PBEsol gives UCo(110) (space group I2$_{1}$3) (4.4 Å thin film) a mean distance to the nearest neighbour of 2.534 Å, a distance between the film's outermost nuclei of 2.526 Å and a shortest distance between two atoms of 2.519 Å.
HSE06 predicts that Cd$_{3}$S$_{2}$Se(10$\bar{1}$0) (space group P6$_{3}$mc) (3.6 Å thin film) has a mean distance to the nearest neighbour of 2.483 Å, a distance between the film's outermost nuclei of 2.581 Å and a shortest distance between two atoms of 2.459 Å.
r2SCAN gives HfZrCS(11$\bar{2}$0) (space group R3m) (5.0 Å thin film) a mean distance to the nearest neighbour of 2.263 Å, a distance between the film's outermost nuclei of 3.986 Å and a shortest distance between two atoms of 2.133 Å.
PBEsol predicts that a (001)-oriented film of Au$_{2}$Cu$_{3}$Al$_{2}$ (ca. 13 Å thick, in the ordered crystal's own setting, outermost Al sites occupied by Si) has a mean distance to the nearest neighbour of 2.519 Å, a height between the outermost atoms of 10.89 Å and a distance from a replaced site to the nearest atom of the rest of the film of 2.422 Å.
HSE06 predicts that Ca$_{2}$CdBi$_{2}$(010) (space group Cmc2$_{1}$) (17.5 Å thin film) has a mean distance to the nearest neighbour of 3.052 Å, a distance between the film's outermost nuclei of 15.57 Å and a shortest distance between two atoms of 2.902 Å.
r2SCAN predicts that La$_{4}$RhPd(101) (space group P4/mcc) (7.1 Å thin film) has a mean distance to the nearest neighbour of 2.804 Å, a distance between the film's outermost nuclei of 5.772 Å and a shortest distance between two atoms of 2.490 Å.
r2SCAN+D3(BJ) predicts that an ultrathin sheet of In$_{3}$GaSe$_{4}$ (space group Cm) (1 layer thick) has a mean distance to the nearest neighbour of 2.570 Å, a height between the outermost atoms of 5.316 Å, a lattice constant a of 3.945 Å and a lattice constant b of 6.848 Å.
PBEsol gives a (110)-oriented film of La$_{2}$AgCu (around 8 angstroms thick, outermost silver swapped out for magnesium) a mean distance to the nearest neighbour of 3.049 Å, a height between the outermost atoms of 5.776 Å and a distance from a replaced site to the nearest atom of the rest of the film of 3.333 Å.
PBEsol gives a (001) film of Ta2Rh2In (about 8 Å thick (on the ordered crystal's own axes), with Nb for the outermost Ta) a mean distance to the nearest neighbour of 2.654 Å, a height between the outermost atoms of 6.369 Å and a distance from a replaced site to the nearest atom of the rest of the film of 2.595 Å.
r2SCAN gives Mg$_{2}$B(11$\bar{2}$0) (space group P$\bar{3}$m1) (7.8 Å thin film) a mean distance to the nearest neighbour of 2.387 Å, a distance between the film's outermost nuclei of 6.675 Å and a shortest distance between two atoms of 1.601 Å.
r2SCAN gives Cs$_{2}$BaI$_{4}$(010) (space group C2/m) (10.2 Å thin film) a mean distance to the nearest neighbour of 3.485 Å, a distance between the film's outermost nuclei of 8.037 Å and a shortest distance between two atoms of 3.297 Å.
r2SCAN gives Y$_{3}$AuZn$_{2}$(11$\bar{2}$0) (space group P$\bar{3}$m1) (12.5 Å thin film) a mean distance to the nearest neighbour of 2.990 Å, a distance between the film's outermost nuclei of 10.11 Å and a shortest distance between two atoms of 2.882 Å.